First-principles data

With PBEsol, we obtain for a neutral missing Ge atom (4-fold site) in Fe2Ge3 (P-4c2) (supercell of 40 atoms) a net spin moment of the cell of 3.926 μB and a largest spin moment on one atom of 1.694 μB.
With HSE06, we obtain for a neutral missing S atom (site 2 of 8) in Cd3ZnS4 (P3m1) (48-site supercell, all Δμ = 0 relative to the elemental phases) (remark: doubtful: it includes the strain energy of another functional's geometry) a formation energy of 2.80 eV.
Calculations on MgSnP (P4/nmm) with PBEsol yield a volume of 26.0 Å³/atom.
With r2SCAN, we obtain for a Ga-for-Sn substitution (8-fold site) in Sr2AgSn5 (I4mm) (1 out of 20) a lattice constant a of 6.590 Å, a lattice constant c of 10.93 Å, a mean distance from the doped site to its 8 nearest neighbours of 3.126 Å and a change in volume per atom of -0.518 %.
With r²SCAN+rVV10, we obtain for a neutral O vacancy (site 2 of 4) in LaScGe2O7 (C2) (33-atom cell, from the pure elements) a formation energy of 4.01 eV.
With PBEsol, we obtain for the (100) surface of SrCuRhSb2 (P4/nmm) (9.1 Å film) a surface energy of 0.82 J/m2.
Calculations on the (11-20) Pd2InGa surface (P63/mmc) (8.3-Å-thick slab) with r²SCAN+SOC (remark: doubtful: it includes the strain energy of another functional's geometry) yield a surface energy of 1.24 J/m2.
With r2SCAN, we obtain for a Ca-for-Sr substitution (site 2 of 2) in Sr5Cu2O8 (I4/mmm) (1 out of 15) a substitution energy of -0.21 eV.
With DD-RSH-CAM, we obtain for a Mn-for-Fe substitution in tavorite-type FeSO4F (C2/c) (1 out of 4) (remark: not the ground state) a calculated widest gap near the Fermi level of 5.061 eV, a calculated gap between filled and empty levels of 5.061 eV, a net spin moment of the cell of 19 μB and a largest spin moment on one atom of 4.532 μB.
Calculations on a (100) slab of MgHf2Ni2 (about 7 Å thick, orientation given in the ordered crystal's axes, with scandium in place of the outermost hafnium) with rev-vdW-DF2 yield a density of states within about 0.2 eV of the Fermi level of 0.814 states/eV per atom.
Calculations on the (11-20) Mn2AuC surface (R-3m) (8.6-Å-thick slab) with PBEsol yield a magnetic moment of 1.22 μB/atom.
With BEEF-vdW, we obtain for TiPd3Zn2 (P4/mmm) a magnetic moment of 0.10 μB/atom.